Simulation summary

Crystal & Symmetry & System & Theory & Result \\
\hline
zirconium ruthenium aluminum germanide (Zr$_{3}$RuAl$_{3}$Ge$_{2}$) & #157 & indium substitutional on germanium, 1 out of 6 & optB88-vdW & DOS within ~0.4 eV of E$_{F}$ 0.543 states/eV per atom \\
hafnium silicide (Hf$_{3}$Si$_{2}$) & #127 & palladium substitutional on silicon, Pd doping level: 12.5% & WC & DOS within ~0.4 eV of E$_{F}$ 0.755 states/eV per atom \\
titanium hafnium tantalum selenide (TiHf$_{2}$TaSe$_{8}$) & #10 & - & r2SCAN+rVV10+SOC & DOS within ~0.4 eV of E$_{F}$ 0.341 states/eV per atom \\
Zr-Nb-Sn compound Zr$_{3}$Nb$_{2}$Sn$_{3}$ & #193 & neutral tin self-interstitial, supercell size: 32 atoms & LAK & DOS within ~0.4 eV of E$_{F}$ 0.507 states/eV per atom \\
Sc-Hf-Zn compound ScHf$_{3}$Zn$_{8}$ & #156 & neutral vacancy on the zinc sublattice (site 2 of 4), supercell size: 36 atoms & DFT-PBEsol & DOS within ~0.4 eV of E$_{F}$ 0.902 states/eV per atom \\
Pt-Al compound Pt$_{3}$Al & #140 & palladium substitutional on aluminum, 1 out of 8 & DFT-PBEsol & DOS within ~0.4 eV of E$_{F}$ 0.743 states/eV per atom \\
NiAs-type scandium monotelluride & #194 & - & HISS & DOS within ~0.4 eV of E$_{F}$ 0.431 states/eV per atom \\
Hf-Ni-Cu-Al compound Hf$_{2}$NiCu$_{3}$Al$_{2}$ & #156 & zirconium substitutional on hafnium (14-fold site), 1 out of 8 & vdW-DF3-opt2 & DOS within ~0.4 eV of E$_{F}$ 0.448 states/eV per atom \\
Fe-Ru-Co-Ni compound Fe$_{2}$Ru$_{3}$Co$_{4}$Ni & #6 & - & TPSS & DOS within ~0.4 eV of E$_{F}$ 1.230 states/eV per atom; DOS spin polarization near E$_{F}$ -5.76 %; maximum local spin moment 2.538 μ_B \\
corundum-type titanium(III) oxide & #167 & lithium substitutional on titanium, 1 out of 16 & r2SCAN+rVV10 & DOS within ~0.4 eV of E$_{F}$ 0.392 states/eV per atom \\
zirconium tantalum carbide (ZrTaC) & #10 & - & DFT (LDA) & DOS within ~0.4 eV of E$_{F}$ 0.677 states/eV per atom \\
Ti-Nb-Mo compound Ti$_{2}$NbMo$_{5}$ & #139 & neutral vacancy on the molybdenum sublattice (next to 2 Mo, 2 Nb and 4 Ti), supercell size: 32 atoms & rVV10 & DOS within ~0.4 eV of E$_{F}$ 1.046 states/eV per atom \\